Computed values

formula & space group & case & functional & remark & highest-frequency Γ mode without LO–TO splitting [cm⁻¹] \\
\hline
orthorhombic NbRuIrCo & #47 & (001) in-plane biaxial strain of -0.8% & r2SCAN & without LO-TO splitting & 213 \\
rhombohedral Ir$_{2}$CuAl$_{4}$ & #166 & +0.75% shear, axes [1$\bar{1}$00] and [11$\bar{2}$0] & PET-OMAD-S (machine-learned potential) & without LO-TO splitting & 361 \\
2H-NbSe$_{2}$ & - & - & GFN1-xTB (tight binding) & without LO-TO splitting & 268 \\
tetragonal Mg$_{2}$YSi$_{2}$ & #123 & (001) in-plane biaxial strain of +1.6% & PET-OMAD-S (machine-learned potential) & without LO-TO splitting & 476 \\